According to r2SCAN meta-GGA, the V-Mn-Al compound V2Mn4Al3 [P-3m1, trigonal] has a mean Bader effective charge QB of V of 0.52 e, a mean Bader effective charge QB of Mn of -0.50 e and a mean Bader effective charge QB of Al of 0.32 e.

At the r2SCAN meta-GGA level, the Y-Ga-Al compound Y3Ga7Al2 [Cmmm, orthorhombic] shows a mean Bader effective charge QB of Y of 1.57 e, a mean Bader effective charge QB of Ga of -0.97 e and a mean Bader effective charge QB of Al of 1.05 e.

At the r2SCAN+rVV10 level, Na3Bi3US8 (sodium bismuth uranium sulfide) [R-3m, rhombohedral] shows a mean Bader effective charge QB of Na of 0.86 e, a mean Bader effective charge QB of Bi of 1.39 e, a mean Bader effective charge QB of U of 2.10 e and a mean Bader effective charge QB of S of -1.11 e.

According to r2SCAN+rVV10, Ag2MnSnSe4 (silver manganese tin selenide) [Pmn2_1, orthorhombic] has a mean Bader effective charge QB of Ag of 0.33 e, a mean Bader effective charge QB of Mn of 1.13 e, a mean Bader effective charge QB of Sn of 1.29 e and a mean Bader effective charge QB of Se of -0.77 e.